Simulation summary

trigonal KBaVF6 in P3m1, neutral vacancy on the fluorine sublattice (site 1 of 2), calculated in a cell of 27 atoms by DFT (r2SCAN) -> net spin magnetization integrated over the cell 7 μ_B, largest local spin magnetic moment μ_spin 2.009 μ_B
orthorhombic Ca2Zn3Ge(110) surface in Pmc2_1, 3.8-Å-thick slab by BEEF-vdW -> DOS near EF (about ±0.2 eV) 0.917 states/eV per atom
InGaCrAlO6 in R3 by DFT (r2SCAN) -> hole conductivity effective mass (directional harmonic mean) 3.857 m₀, G_Hill 110.1 GPa, aggregate Young's modulus Y (VRH) 282.8 GPa, stiffness matrix element C11 398.8 GPa, stiffness matrix element C12 172.7 GPa, stiffness matrix element C13 131.3 GPa
tetragonal Tl2WBr6(101) surface in I4/m, 17.6-Å-thick slab by BEEF-vdW (remark: doubtful: it includes the strain energy of another functional's geometry) -> surface energy per unit area 0.12 J/m²
triclinic FeCoPt6Cu8 in P-1 by EAM (force field) -> polycrystalline shear wave velocity 1.775 km s⁻¹, ΘD (elastic) 257.7 K
AlB2-type TiB2, iridium dopant on a titanium site, 1 of 8 replaced by MACE-MPA-0 (machine-learned potential) -> energy of substitution 4.19 eV
hexagonal CaO(11-20) surface in P6_3/mmc, 9.9-Å-thick slab by DFT (r2SCAN) -> ionization energy 4.04 eV
monoclinic BeMg2SeS2 in Cm by r²SCAN+D4 -> calculated band gap Eg 3.48 eV
cubic TaMnFeSn(110) surface in F-43m, 6.4-Å-thick slab by DFT (PBEsol) -> net spin moment 0.52 μB/atom
anti-CdCl2-type Cs2O in R-3m, (11-20) surface, 8.3 Å film by SevenNet-l3i5 (machine-learned potential) -> surface energy per unit area 0.20 J/m²
monoclinic Ge2SbS3 in P2_1/m, two-dimensional (2D) nanosheet, 2-layer by hybrid DFT (HSE06) -> calculated band gap Eg 0.00 eV
rhombohedral CrNbCN in R3m by PET-OMat-S (machine-learned potential) -> bulk modulus K 256 GPa